Simulation summary

CaAlTaO5 (No. 15) was studied in G0W0@r2SCAN, with spin-orbit coupling where it matters, averaged at 300 K, over all directions, where its avg. mh* at the G0W0 level equals 2.97 m₀. Within G0W0@r2SCAN, with spin-orbit coupling where it matters, averaged at 300 K, over all directions, chalcopyrite LiInTe2 is found to have an avg. mh* at the G0W0 level of 0.619 m₀. Within G0W0@r2SCAN, with spin-orbit coupling where it matters, averaged at 300 K, over all directions, ZnAl2GeN4 (I-42m) is found to have an avg. mh* at the G0W0 level of 1.14 m₀. AgZnInSe3 (No. 8) was studied in G0W0@r2SCAN, with spin-orbit coupling where it matters, averaged at 300 K, over all directions, where its avg. mh* at the G0W0 level equals 0.653 m₀. Within G0W0@r2SCAN, with spin-orbit coupling where it matters, averaged at 300 K, over all directions, LiCaBi (Pnma) is found to have an avg. mh* at the G0W0 level of 0.202 m₀. Within G0W0@r2SCAN, with spin-orbit coupling where it matters, averaged at 300 K, over all directions, CaBi2Ta2O9 (No. 139) (start: r²SCAN, carriers: holes) is found to have an avg. mh* at the G0W0 level of 3.13 m₀. Within G0W0@r2SCAN, with spin-orbit coupling where it matters, averaged at 300 K, over all directions, BaSbO2Br (No. 63) is found to have an avg. mh* at the G0W0 level of 2.788 m₀. ordered Mg0.75Zn0.25O (No. 221) was studied in G0W0@r2SCAN, with spin-orbit coupling where it matters, averaged at 300 K, over all directions, where its avg. mh* at the G0W0 level equals 0.769 m₀.